{"compound": "Co5Mn", "space_group": "P4/mmm", "method": "r2SCAN", "remark": "metallic, and in good metals electrons carry most of the heat", "ratio of bulk to shear moduli (K/G)": 1.77, "compressional wave velocity [km/s]": 6.18, "shear wave velocity [km/s]": 3.51, "mean sound velocity v_m [km/s]": 3.90, "Debye temp. [K]": 517, "κ_ph,min [W/mK]": 1.5}
{"compound": "C6H10N2O4", "space_group": "Ibam", "method": "r²SCAN+rVV10", "per-atom electron population of the occupied N(2p) states": 4.2, "mean energy of the filled nitrogen 2p states measured from the valence band edge [eV]": -8.02}
{"compound": "Ga4MgCa5", "space_group": "P4/mmm", "method": "r2SCAN", "ΔE_f [eV atom⁻¹]": -0.4}
{"compound": "PdPtCuAg", "space_group": "R3m", "method": "r2SCAN", "N(E_F) including spin-orbit coupling [per eV per atom]": 0.42}
{"compound": "Nb6Mo", "space_group": "C2/m", "method": "r2SCAN", "unscreened free-electron (Drude) plasma energy [eV]": 7.09, "minimum Drude plasma frequency over polarization directions [eV]": 6.43, "ħω of the lowest plasmon [eV]": 10.81, "plasmonic quality factor −ε_1/ε_2 at 633 nm": 0.15, "solar absorptance at zero transmittance [%]": 31, "visible light transmittance of a 10 nm film [%]": 19}
{"compound": "RhAuS2", "space_group": "R-3m", "method": "r²SCAN shifted to the HSE06 gap", "n_∞": 3.24, "electronic contribution to the dielectric constant": 10.5, "real part of the complex refractive index at 589 nm": 3.81, "birefringence Δn at long wavelengths": 0.227, "589 nm birefringence": 0.475, "photon energy hν at the 1 per micron onset of direct absorption [eV]": 2.34}
{"compound": "Sn3Ni12Fe", "space_group": "P4/mmm", "method": "r2SCAN", "per-atom electron population of the occupied Sn(5p) states": 3.0, "E_F-referenced center of mass of the occupied Sn 5p partial DOS [eV]": -4.58}
{"compound": "Y4GeTe3", "space_group": "I4/mmm", "method": "r²SCAN+rVV10", "E_F-referenced center of mass of the occupied Te 5s partial DOS [eV]": -12.83, "per-atom electron population of the occupied Te(5p) states": 4.5, "E_F-referenced center of mass of the occupied Te 5p partial DOS [eV]": -4.50}